Simulation summary

## baddeleyite (zirconia), $\mathrm{Co_{Zr}}$, charge -1, spin 2, about C1 symmetry, nucleus: O with 3 Zr at 2.12 to 2.25 Å and 1 Co at 2.30 Å, 2.3 Å from the atom with the most spin
PBEsol on HSE06 geometries results
¹⁷O Fermi contact term: -7.92 MHz
¹⁷O dipolar hyperfine coupling T (A∥ = a$_{iso}$ + 2T): -2.84 MHz
¹⁷O quadrupole coupling constant: -1.15 MHz
Voronoi spin population of the atom: 0.066 electrons

## monoclinic hafnium oxide, nearest-neighbor $\mathrm{Sn_{Hf}}$–$\mathrm{S_{O}}$ pair, charge -1, spin 1/2, on the O site with 3 Hf at a mean 2.08 Å, about C1 symmetry, nucleus: O with 3 Hf at 2.07 to 2.12 Å, 5.01 Å from the atom with the most spin
HSE results
remark: this charge is never the stable one
¹⁷O Fermi contact term: -11.4 MHz
¹⁷O dipolar hyperfine coupling T (A∥ = a$_{iso}$ + 2T): -3.50 MHz
Voronoi spin population of the atom: 0.026 electrons
atomic s spin population ρ$_s$ (PAW sphere): 0.001 electrons
atomic p spin population ρ$_p$ (PAW sphere): 0.016 electrons

## θ-alumina in C2/m, #12, nearest-neighbor $\mathrm{V_{Al}}$–$\mathrm{N_{O}}$ pair, charge -1, spin 1/2, on the Al site with 4 O at a mean 1.77 Å and the O site with 3 Al at a mean 1.79 Å, about C1 symmetry, nucleus: O with 4 Al at 1.90 to 1.95 Å, 2.59 Å from the atom with the most spin
r2SCAN on HSE06 geometries results
remark: this charge is never the stable one; in a test radical the isotropic part was over 25% off the all-electron value
¹⁷O Fermi contact term: -10.5 MHz
¹⁷O dipolar hyperfine coupling T (A∥ = a$_{iso}$ + 2T): -4.00 MHz